DFT results

When the reaction Si3H8* → SiH3SiHSiH3* + H* on Si-terminated tetragonal MoSi2(112) precovered with 12.1 O per nm² (1.24 nm² cell) is calculated with r2SCAN+rVV10//rev-vdW-DF2 (remark: the same calculation in rev-vdW-DF2 missed its lab check on clean surfaces' barriers; the surface itself rearranges; the layer has a lower arrangement that the search missed; may include a further rebuilding of the surface), the energy barrier for the surface reaction from the adsorbed initial state is 1.17 eV and the transition-state energy relative to the separately adsorbed products is 1.76 eV.
When the reaction O-[C4H12NSi]* + TiCl4 → O-TiCl3* + [C4H12NSi]Cl* at a full inhibitor layer of bis(dimethylamino)dimethylsilane (bound by SiMe2(NMe2)2 + H* → SiC4H12N* + C2H7N; 2.0 per nm²) on amorphous TiO2 with 4.1 OH per 100 Å² of surface (at a gas pressure of 10 Pa, in a 1.46 nm² simulation cell) is calculated with transition-state theory on r2SCAN+rVV10 (remark: not checked against measurements; one patch of a glass that a learned potential made; the product can fall back, so it assumes a further step that takes 1 s; with estimated vibrations), the log10 of net reaction events per site per second at 150 °C, disregarding competing reactions is -8.1, the log10 of net reaction events per site per second at 250 °C, disregarding competing reactions is -9.2 and the log10 of net reaction events per site per second at 350 °C, disregarding competing reactions is -9.9.
We ran hybrid DFT (HSE06) on wurtzite AlN co-doped with Mg (25% of cation sites) and Ta (12.5% of cation sites) (stress-free, Al30Mg12Ta6N48 SQS supercell, one configuration) (remark: the same calculation in r2SCAN+rVV10 missed its lab check) and found that its high-frequency dielectric constant perpendicular to the c axis is 4.58 and its high-frequency dielectric constant parallel to the c axis is 4.87.
When an adlayer of RuCp on Ru/Si-terminated CsCl-type RuSi(110) (in-plane cell area 1.7 nm²) is calculated with rev-vdW-DF2, the Φ at 2.4 adsorbates per nm² is 3.98 eV, the layer-averaged Bader charge of the adsorbates at a surface density of 2.4 nm⁻² is -0.23 e, the Φ at 2.9 adsorbates per nm² is 3.98 eV, the layer-averaged Bader charge of the adsorbates at a surface density of 2.9 nm⁻² is -0.26 e, the Φ at 3.5 adsorbates per nm² is 3.98 eV and the layer-averaged Bader charge of the adsorbates at a surface density of 3.5 nm⁻² is -0.28 e.
When WCl5 adsorbed on NH2/NH-terminated amorphous Si3N4 (4.3 NH2/nm², 4.3 NH/nm²) (A = 1.16 nm² per cell) is calculated with r2SCAN+rVV10 (remark: includes a surface proton's move; one patch of a glass that a learned potential made; the slab has a lower form), the Δμz of the cell on adsorption, with z along the outward normal and positive meaning positive end outward is -1.19 e Å, the ΔZPE for adsorption is 0.05 eV and the harmonic ΔS of adsorption at 250 °C and 1 bar is -211 J/(mol K).
When B on Si's site next to In on Si's site in diamond cubic Si in Fd-3m (charge -1, spin 1/2, about C3v symmetry, nucleus: Si with 4 Si at 2.36 Å, 6.33 Å from the atom with the most spin, mean of 3 alike) is calculated with hybrid DFT (HSE06) (remark: the isotropic part lacks core polarization), the isotropic ²⁹Si hyperfine parameter A_iso is -2.57 MHz and the b(²⁹Si) (A∥ = a + 2b) is -1.34 MHz.
We ran optB88-vdW//r2SCAN+rVV10 on the reaction C5H14NSi* + H2 → SiMe3(NMe2) + H* at a full inhibitor layer of (dimethylamino)trimethylsilane (bound by SiMe3(NMe2) → SiC5H14N* + ½ H2; 1.8 per nm²) on bare platinum(111) (A = 1.67 nm² per cell) (remark: r2SCAN+rVV10 missed its lab check on layers' densities and losses) and found that its activation energy Ea referenced to the adsorbed state is 0.44 eV, its ΔETS (vs. separated reactants) is 0.37 eV, its max ΔE‡ from a minimum on the path is 0.77 eV, its E(adsorbed products) − E(separated reactants) is -0.51 eV, its reaction energy from the separated reactants to the separated products is 0.66 eV and its reaction energy for desorption of the gaseous product is 1.17 eV.
We ran B3LYP-D4/C-PCM with no outer waters on [Mn(NO3)(OH)(H2O)4] in water (octahedral, sextet, ligand bound by 1 O; ligand, in any protonation state: nitrate) and found that its bond length between Mn and the ligand O atom is 2.315 Å, its length of the Mn–O(H) bond is 2.004 Å, its minimum Mn–O(H2O) bond distance is 2.255 Å and its longest Mn–OH2 bond length is 2.289 Å.
We ran rev-vdW-DF2 on the elementary step CHOH* → HCO* + H* at the Al/Co-terminated (110) surface of CoAl and found that its O–H distance in the transition state, breaking bond is 1.45 Å, its imaginary frequency of the transition state (magnitude, rigid slab) is 987 cm-1, its net Bader charge of the adsorbate at the transition state is -0.32 e and its zero-point energy contribution to the forward activation barrier is -0.18 eV.
When hexagonal Ti5Si3 (pentatitanium trisilicide) in P63/mcm (Si-rich by 0.2 at.%) is calculated with r2SCAN + dilute-defect thermodynamics (remark: this method missed its lab check on diffusion in compounds), the apparent activation energy for diffusion parallel to c by the Si vacancy mechanism at 300 °C, formation and migration energies combined is 6.07 eV and the apparent activation energy for diffusion parallel to c by the Ti vacancy mechanism at 300 °C, formation and migration energies combined is 3.40 eV.
We ran r2SCAN+rVV10 on the reaction C5H15N2OSi* + H* → C5H16N2OSi at a full inhibitor layer of tris(dimethylamino)(methyl)silane (bound by SiMe(NMe2)3 + H* → SiC5H15N2* + C2H7N; 1.4 per nm²) on amorphous SiO2 with 4.1 OH per nm² (1.45 nm² cell) (remark: one patch of a glass that a learned potential made; the slab has a lower form) and found that its length of the new O-Si bond in the product is 1.70 Å.
We ran r2SCAN+rVV10 on the reaction Cl* + H* → HCl(g) (recombinative desorption) at neighbouring atoms of two dimers in one row (Ge-Cl and Ge-H) on otherwise clean Si(001)-2×1, with its top two layers of Ge (A = 2.36 nm² per surface cell) (remark: not checked against measurements; a state with two lone dangling bonds may have a lower, spin-polarized form) and found that its reaction energy to the separated products is 1.72 eV, its surface reaction energy excluding product desorption is 1.27 eV and its energy cost of desorbing the gaseous product from the surface is 0.44 eV.
When the reaction Si-O + NH3 → Si-NH2 + H-O of one molecule with one Si-O bond in low-k organosilicate glass (SiCOH) with a 1:3 CH3:Si ratio (Si30C10O55H30 supercell) (pre-reaction complex at a representative 1.61 Å Si–O bond, attacked Si coordinated by 4 O, leaving O by 2 Si at 132° to that bond) is calculated with r2SCAN+rVV10 (remark: the glass is a bond-switching model), the Si(attacked)–O(leaving) distance is 1.61 Å, the Si–N distance (attacked atom to the molecule's N) is 4.03 Å, the distance d(N–H) between the molecule's N and the H being transferred is 1.02 Å and the internuclear distance r from the migrating H to the leaving-group O is 3.18 Å.
We ran r2SCAN with HSE06 band edges on the point defect C_{Al} in monoclinic ordered Sc0.125Al0.875N in Cm (ordered alloy, 2a site coordinated by 4 N at an average distance of 1.91 Å, under the growth conditions most favorable for this defect, Δμ_C = 0 eV and Δμ_Al = -2.23 eV relative to the elemental phases) (remark: the host itself is unstable; the chemical potentials are unsure; not checked against measurements) and found that its formation energy at the VBM for charge state +1 is 1.71 eV, its formation energy at the VBM for charge state 0 is 5.18 eV, its formation energy at the VBM for charge state -1 is 8.43 eV, its formation energy at the VBM for charge state -2 is 13.35 eV and its formation energy with the Fermi level at midgap is 4.39 eV.
When BH2OC(CH3)(CHC(CH3)(O)) adsorbed on Mo(111) is calculated with RPBE//rev-vdW-DF2 (remark: the same calculation in rev-vdW-DF2 missed its lab check on binding energies), the harmonic-oscillator adsorption free energy at 10 Pa, 200 °C is 0.16 eV, the harmonic-oscillator adsorption free energy at 10 Pa, 300 °C is 0.46 eV and the harmonic-oscillator adsorption free energy at 10 Pa, 400 °C is 0.76 eV.
When the reactant complex of the gas-phase ligand exchange Ni(CH2CHCH2)Cp + Zn(C2H5)2 → Ni(C2H5)Cp + Zn(CH2CHCH2)(C2H5) (spin singlet) is calculated with PW6B95-D3(BJ)//ωB97X-D3(BJ) (remark: not checked against measurements), the ΔH_298 with respect to the isolated reactants is -26.0 kJ/mol.
We ran DFT (r2SCAN) on an O atom (bonded to 2 Ga and 1 Zn; 3.50 Å from the defect) at an O vacancy (charge +2; the missing O was bonded to 3 In and 1 Ga; nearest metals Ga at 2.1 Å, In at 2.3 Å, In at 2.6 Å, In at 2.6 Å and Ga at 3.3 Å) in InGaZnO4 in a low-density amorphous state at 5.53 g/cm³ (remark: not checked against measurements; a learned potential made the glass; includes a lasting rearrangement of the glass; without the cell's charged background, about 0.2 eV higher per unit of positive charge; with the core hole its sign may differ) and found that its initial-state ΔBE(O 1s) vs. the O mean in the defect-free film is 0.35 eV and its O 1s binding energy shift in the initial-state approximation, relative to the same atom without the defect is 0.20 eV.
We ran optB88-vdW//rev-vdW-DF2 on the reaction CHCCHCHC* → CCHCHC* + CH* on Si-terminated C49-TiSi2(021) (axes a < c < b) (remark: the same calculation in rev-vdW-DF2 missed its lab check; the barrier may be too low, as DFT didn't follow the whole path) and found that its energy barrier for the surface reaction from the adsorbed initial state is 1.57 eV.
When CF2 on clean InP(110) (coverage 0.68 × 10¹⁴ cm⁻², molecular state) is calculated with r2SCAN+rVV10 (remark: a bond of the surface opens), the min. d(C–In), adsorbate C to surface In is 2.20 Å, the min. d(C–P), adsorbate C to surface P is 1.89 Å and the largest change in C-F bond length on adsorption is 0.117 Å.
We ran LAK on r2SCAN geometries on a Ga atom (bonded to 4 O; 2.93 Å from the defect) at an O vacancy (charge +2; the missing O was bonded to 1 In, 1 Ga and 2 Zn; nearest metals Zn at 2.0 Å, Zn at 2.3 Å, In at 2.6 Å, Ga at 2.9 Å and Ga at 3.2 Å) in amorphous In-Ga-Zn oxide (In:Ga:Zn = 5:1:3) (remark: such values missed their lab check; a learned potential made the glass; includes a lasting rearrangement of the glass) and found that its C_Q(⁷¹Ga) is 18.0 MHz.
We ran ωB97M-V//PBE0-D3(BJ) on the gas-phase reaction NbCl5(NCMe) → NbCl5 + MeCN (NCMe: acetonitrile) (remark: not checked against measurements) and found that its bond dissociation enthalpy, ΔH_298 is 69.4 kJ/mol, its Gibbs free energy of reaction at 298 K and 1 bar is 31 kJ/mol, its Gibbs free energy of reaction at 500 K and 1 bar is 2 kJ/mol and its Gibbs free energy of reaction at 700 K and 1 bar is -25 kJ/mol.
When Cl on O's site in amorphous In-Ga oxide (In:Ga = 1:1) (at an O site originally bonded to Ga at 2.02 Å, In at 2.09 Å, In at 2.17 Å, In at 2.33 Å) is calculated with HISS (remark: a learned potential made the glass; not checked against measurements; one site in one model), the energy of reaction of ½Cl2 with the oxygen vacancy of charge 0 to give a filled site of charge +1 (Fermi level at the bottom of the conduction band, negative if energetically favourable) is -0.74 eV and the energy of reaction of ½Cl2 with the oxygen vacancy of charge +2 to give a filled site of charge +1 (Fermi level at the bottom of the conduction band, negative if energetically favourable) is -2.89 eV.
We ran DFT (r2SCAN) on the point defect Cr_{Zr} in baddeleyite (zirconium oxide) (spin-polarized, total moment 3 μB at charge state -1 and 4 μB at charge state -2) and found that its mass-weighted lattice relaxation ΔQ between the -1 and -2 charge states is 6.11 amu^½ Å and its maximum atomic displacement between charge states -1 and -2 is 0.70 Å.
We ran r2SCAN ΔSCF on HSE06 geometries on a Ga atom (bonded to 1 H at 1.56 Å and 3 N at 1.97 to 1.99 Å; 0.8 Å into the GaN from the interface at the Ga face (0001) of GaN) in a stack of HfO2 on GaN(0001) (remark: atoms' shifts narrowly missed their lab check; one small model of the interface) and found that its Ga 2p core-level shift with respect to the mean binding energy in the GaN interior is -0.18 eV.